Calculated properties

[r2SCAN] substitutional carbon (C_O) with additional hydrogen near the a-Al2O3/a-InGa3Zn2O8 heterointerface, 5.9 Å into the amorphous InGa3Zn2O8 from interface 1 (remark: one site in one model; one charge is only metastable; the passivant doesn't stay bonded at the defect; includes a wider rearrangement of the stack; an unsure charge correction; the same calculation in HSE06 missed its lab check): ε(+5/+4) − E_VBM, a-InGa3Zn2O8 = 4.59 eV
[TASK] C replacing O near the interface of an amorphous HfO2 layer on amorphous InGa3Zn2O8, 6.8 Å into the amorphous InGa3Zn2O8 from interface 2 (remark: one site in one model; the glass itself may hold the carrier; the defect moves or rebonds away from this site; includes a wider rearrangement of the stack; an unsure charge correction; the same calculation in HSE06 missed its lab check): ε(+6/-2) − E_VBM, a-InGa3Zn2O8 = 2.11 eV